Simulation summary

When the calcium rhodium germanide CaRh3Ge7 [#167] is calculated with r²SCAN+rVV10, the mass per unit volume is 7.76 g/cm³, the energy above the convex hull of competing phases is 12 meV/atom, the atomization energy per atom is 4.85 eV atom⁻¹ and the density of states at the Fermi level is 0.24 per eV per atom.

When the Pr-Mg-Ga compound PrMgGa [#189] is calculated with PBEsol, the mass per unit volume is 5.44 g/cm³, the energy above the convex hull of competing phases is -53 meV/atom and the density of states at the Fermi level is 0.21 per eV per atom.

When the gadolinium neptunium telluride GdNpTe4 [#99] is calculated with r2SCAN, the mass per unit volume is 8.30 g/cm³, the energy above the convex hull of competing phases is 23 meV/atom, the atomization energy per atom is 4.22 eV atom⁻¹ and the density of states at the Fermi level is 0.19 per eV per atom.

When potassium tellurate [#14] is calculated with r²SCAN+rVV10, the mass per unit volume is 3.90 g/cm³ and the atomization energy per atom is 3.86 eV atom⁻¹.

Experiment gives Al2Si2O7 (metakaolinite) a density of 2.6 g/cm³ (298 K). We ran r2SCAN on Al2Si2O7 [#12] and found that its mass per unit volume is 3.43 g/cm³, its energy above the convex hull of competing phases is 81 meV/atom and its atomization energy per atom is 6.38 eV atom⁻¹.

We ran r2SCAN on zircon-type samarium vanadate and found that its mass per unit volume is 5.23 g/cm³ and its energy above the convex hull of competing phases is -233 meV/atom.

We ran r²SCAN+rVV10 on La4Sb2Te [#139] and found that its mass per unit volume is 6.55 g/cm³, its energy above the convex hull of competing phases is 24 meV/atom, its atomization energy per atom is 5.00 eV atom⁻¹ and its density of states at the Fermi level is 0.67 per eV per atom.

When MgZr(BO3)2 [#148] is calculated with r2SCAN, the mass per unit volume is 3.93 g/cm³, the energy above the convex hull of competing phases is 14 meV/atom and the atomization energy per atom is 6.70 eV atom⁻¹.

When MoSi2-type Ti2Zn [I4/mmm] is calculated with rev-vdW-DF2, the mass per unit volume is 5.58 g/cm³, the energy above the convex hull of competing phases is 4 meV/atom and the density of states at the Fermi level is 1.09 per eV per atom.

When Sc7Al3 [Cmmm] is calculated with r2SCAN, the mass per unit volume is 3.07 g/cm³, the energy above the convex hull of competing phases is 67 meV/atom, the atomization energy per atom is 4.17 eV atom⁻¹ and the density of states at the Fermi level is 0.74 per eV per atom.

Experiment gives TlAgSe (Pnma) a density of 8.93 g/cm³ (TiNiSi type, X-ray diffraction). When TlAgSe [Pnma] is calculated with r²SCAN+rVV10, the mass per unit volume is 8.99 g/cm³, the energy above the convex hull of competing phases is -17 meV/atom and the atomization energy per atom is 3.05 eV atom⁻¹.

We ran r²SCAN+rVV10 on SrGeSe2 [#26] and found that its mass per unit volume is 5.12 g/cm³, its energy above the convex hull of competing phases is 42 meV/atom and its atomization energy per atom is 4.15 eV atom⁻¹.

When Cs2Hf(BO3)2 [R-3m] is calculated with r2SCAN, the mass per unit volume is 5.32 g/cm³, the energy above the convex hull of competing phases is -9 meV/atom and the atomization energy per atom is 6.19 eV atom⁻¹.

When the barium cobalt germanide BaCo2Ge2 [#139] is calculated with PBEsol, the mass per unit volume is 7.07 g/cm³, the energy above the convex hull of competing phases is 1 meV/atom and the density of states at the Fermi level is 0.34 per eV per atom.

We ran r2SCAN on pyrochlore Lu2V2O7 [Fd-3m] and found that its mass per unit volume is 7.72 g/cm³, its energy above the convex hull of competing phases is 45 meV/atom and its atomization energy per atom is 6.66 eV atom⁻¹.

When KNdGeS4 [#4] is calculated with r²SCAN+rVV10, the mass per unit volume is 3.54 g/cm³ and the energy above the convex hull of competing phases is -31 meV/atom.

We ran r²SCAN+rVV10 on K3BiO3 [P213] and found that its mass per unit volume is 4.39 g/cm³, its energy above the convex hull of competing phases is -75 meV/atom and its atomization energy per atom is 3.53 eV atom⁻¹.

When strontium yttrium tantalate [#87] is calculated with r²SCAN+rVV10, the mass per unit volume is 6.42 g/cm³, the energy above the convex hull of competing phases is 16 meV/atom and the atomization energy per atom is 6.88 eV atom⁻¹.

When the aluminum silicide Al2Si [#225] is calculated with r2SCAN, the mass per unit volume is 2.49 g/cm³, the atomization energy per atom is 3.70 eV atom⁻¹ and the density of states at the Fermi level is 0.394 per eV per atom.

When BeSiP2 [I-42d] is calculated with r2SCAN, the mass per unit volume is 2.46 g/cm³, the energy above the convex hull of competing phases is -153 meV/atom and the atomization energy per atom is 4.26 eV atom⁻¹.

When the zirconium tantalum carbide Zr2TaC2 [#15] is calculated with r2SCAN, the mass per unit volume is 8.71 g/cm³, the energy above the convex hull of competing phases is 48 meV/atom, the atomization energy per atom is 7.73 eV atom⁻¹ and the density of states at the Fermi level is 0.32 per eV per atom.

In the lab, CuInGeS4 (tetragonal) shows a density of 4.02 g/cm³ (directly measured density). When CuInGeS4 [I-4] is calculated with r2SCAN, the mass per unit volume is 4.02 g/cm³, the energy above the convex hull of competing phases is -5 meV/atom and the atomization energy per atom is 3.69 eV atom⁻¹.

In experiments on HfCr2 (C14, P63/mmc), the density is 10.2 g/cm³. We ran r2SCAN on HfCr2 [Fd-3m] and found that its mass per unit volume is 9.96 g/cm³, its energy above the convex hull of competing phases is 85 meV/atom, its atomization energy per atom is 4.36 eV atom⁻¹ and its density of states at the Fermi level is 0.43 per eV per atom.

We ran r2SCAN on V5Se4 [I4/m] (no spin) and found that its mass per unit volume is 6.61 g/cm³, its atomization energy per atom is 4.45 eV atom⁻¹ and its density of states at the Fermi level is 0.726 per eV per atom.